crystal; space group; case; theory; remark; result; lab value
Co8Nb5Ti3Li3Si8; Amm2; -; r2SCAN meta-GGA; -; "density 6.13 g/cm³; energy above competing phases 46 meV/atom; cohesive energy 5.27 eV/atom"; -
ordered MgSe0.75S0.25 (210); P-43m; -; r2SCAN+rVV10; -; surface energy 0.98 J/m2; -
Cu2Zr2Mg; P4/mbm; -; r2SCAN meta-GGA; -; "shear modulus 34 GPa; Young's modulus 92 GPa"; -
W3MnO12; P-1; -; r2SCAN+U; -; "shear modulus 51 GPa; Young's modulus 115 GPa"; -
Al4MgAs4Te; Cmc2_1; -; r2SCAN+rVV10; -; volume 24.4 Å³/atom; -
Cu2Ni3Hf (0001); R3m; spin-restricted; r2SCAN meta-GGA; -; surface energy 2.13 J/m2; -
Mg3MoO12S2; I4_1/amd; -; HSE06 hybrid DFT; -; calculated band gap 5.49 eV; -
Ba4Sb2O; Pnma; -; r2SCAN meta-GGA; -; "density 5.01 g/cm³; energy above competing phases 54 meV/atom; cohesive energy 4.03 eV/atom"; -
Ni2Sr2GeP; P2_1; -; r2SCAN meta-GGA; -; net moment 0.00 μB/atom; -
Cu2Ni9NbLi2Sb4; I4/mmm; -; r2SCAN meta-GGA; -; "density 8.22 g/cm³; energy above competing phases 61 meV/atom; cohesive energy 4.07 eV/atom; states at Fermi level 0.46 per eV per atom"; -
GaRbPo2; C2/c; -; r2SCAN meta-GGA; -; volume 41.0 Å³/atom; -
LiGaSe2 (lithium selenogallate); Pmc2_1; -; r2SCAN+rVV10; -; energy of formation -1.03 eV/atom; -
WO3 (tungstic oxide); P2_1/c; -; r2SCAN+U; -; "shear modulus 46 GPa; Young's modulus 120 GPa"; -
Ba2ZnB2O6; C2/m; -; r2SCAN meta-GGA; -; calculated least direct gap 4.52 eV; -
TiAlLaBaO6 (101); P4mm; -; r2SCAN meta-GGA; -; surface energy 1.32 J/m2; -
LiAsTeO6; P-31c; -; r2SCAN meta-GGA; -; calculated band gap 3.49 eV; -
BeLa2O4; I4/mmm; -; r2SCAN meta-GGA; -; "density 6.81 g/cm³; energy above competing phases 146 meV/atom; cohesive energy 6.62 eV/atom"; -
ThSiO4 (thorium orthosilicate); I4_1/amd; -; r2SCAN meta-GGA; -; "hole self-trapping energy 0.43 eV; depth of the self-trapped hole's level 1.63 eV"; -
SrNiO3 (strontium nickelate); P6_3cm; -; r2SCAN+U; -; "density 5.36 g/cm³; energy above competing phases -48 meV/atom"; -
Nd4Ni4In; Immm; (010) surface, no spin; r2SCAN meta-GGA; -; surface energy 0.69 J/m2; -
MnGaN2; I-42d; -; r2SCAN meta-GGA; -; volume 11.5 Å³/atom; -
Cu2BeSiTeSe3; Pc; carriers: holes; HSE06 with spin-orbit coupling where it matters, averaged at 300 K, over all directions; -; mean hole mass in HSE06 0.48 mₑ; -
MgLi3Cs4SbTe3; C2/m; -; r2SCAN+rVV10; -; energy of formation -1.12 eV/atom; -
CuCs2AsSe4; I-4; -; an optimally tuned hybrid (PBE-based); -; "tuned share of exact exchange at short range 29.5 %; spread of the Wannier function that it's tuned on 4.45 Å²"; -
RbCsC2O4 (110); Pmc2_1; a different cut; r2SCAN+rVV10; may be polar; surface energy 0.92 J/m2; -
IrLu2O6; P4_2/mnm; -; r2SCAN, harmonic; -; "lowest optical phonon at Γ (negative if imaginary) by r2SCAN 60 cm⁻¹; highest phonon at Γ without the LO shift by r2SCAN 761 cm⁻¹; lowest phonon among the waves that double the cell (negative if imaginary) by r2SCAN 24 cm⁻¹; most imaginary phonon (negative, or 0 if there is none) by r2SCAN 0 cm⁻¹; top of the phonon spectrum by r2SCAN 771 cm⁻¹; mean phonon frequency by r2SCAN 339 cm⁻¹"; -
beta-silver(I) telluride; P2_1/c; -; r2SCAN+rVV10; -; "density 8.45 g/cm³; energy above competing phases -46 meV/atom; cohesive energy 3.03 eV/atom; states at Fermi level 0.01 per eV per atom"; density = 8.41 g/cm³ (α, monoclinic), cohesive energy = 2.82 eV per atom (heats of formation)
HgHf2S4; P-3m1; -; HSE06 hybrid DFT; -; calculated band gap 0.43 eV; -
ThO2; Fm-3m; -; r2SCAN meta-GGA; -; energy of formation -4.19 eV/atom; formation enthalpy = -1227 kJ/mol (cubic)
Pb7HTe7; P1; -; r2SCAN+rVV10; -; volume 32.6 Å³/atom; -
enargite-type copper(I) tetrathiophosphate; -; gap: HSE06, wavelength: 589, thickness: 500; r2SCAN meta-GGA; -; calculated Kane energy of the transition across the least direct gap 0.94 eV; -
Cs2ZrO3 (caesium zirconate); Cmcm; -; r2SCAN meta-GGA; -; "density 5.15 g/cm³; energy above competing phases -70 meV/atom; cohesive energy 5.26 eV/atom"; density = 5.2 g/cm³ (orthorhombic, theoretical (X-ray) density)